Calculated properties

compound & system & functional & remark & initial-state Ga 1s core-level binding energy shift relative to the Ga average in the defect-free film [eV] & Ga 1s binding energy shift without final-state effects, relative to the same atom in the absence of the defect [eV] \\
\hline
InGaZnO$_{4}$ (amorphous) & Ga atom (bonded to 5 O; 3.59 Å from the defect) at an O vacancy holding two H (charge +2; as one H on metal and a hydroxyl; the missing O was bonded to 1 Ga and 3 Zn; nearest metals Zn at 1.8 Å, Zn at 1.9 Å, Zn at 2.7 Å, Ga at 3.1 Å and In at 3.4 Å) & DFT (r2SCAN) & not checked against measurements; a learned potential made the glass; without the cell's charged background, about 0.2 eV higher per unit of positive charge; with the core hole its sign may differ & 0.02 & 0.14 \\
amorphous In-Ga-Zn oxide (In:Ga:Zn = 1:2:1) & Ga atom (bonded to 4 O; 2.96 Å from the defect) at interstitial H (charge +1; as a hydroxyl; nearest metals Ga at 2.5 Å, In at 2.7 Å, Zn at 2.7 Å, In at 2.9 Å and Ga at 2.9 Å) & DFT (r2SCAN) & not checked against measurements; a learned potential made the glass; without the cell's charged background, about 0.2 eV higher per unit of positive charge; with the core hole its sign may differ & 0.20 & -0.02 \\
Ga$_{2}$O$_{3}$ (amorphous) & Ga atom (bonded to 4 O; 2.42 Å from the defect) at interstitial H (charge -1; as a hydroxyl; nearest metals Ga at 2.4 Å, Ga at 2.7 Å, Ga at 2.8 Å, Ga at 2.9 Å and Ga at 3.1 Å) & DFT (r2SCAN) & not checked against measurements; a learned potential made the glass; metals trap two of the electrons, and in HSE06 such forms are almost never as stable as charge +1; without the cell's charged background, about 0.2 eV higher per unit of positive charge; with the core hole its sign may differ & -0.17 & -0.37 \\
a-InGaZnO (In:Ga:Zn = 1:3:2) & Ga atom (bonded to 5 O; 3.86 Å from the defect) at interstitial H (charge -1; as a hydroxyl; nearest metals Zn at 2.4 Å, Zn at 2.5 Å, Zn at 2.8 Å, In at 2.9 Å and Ga at 2.9 Å) & DFT (r2SCAN) & not checked against measurements; a learned potential made the glass; metals trap two of the electrons, and in HSE06 such forms are almost never as stable as charge +1; without the cell's charged background, about 0.2 eV higher per unit of positive charge; with the core hole its sign may differ & -0.68 & -0.09 \\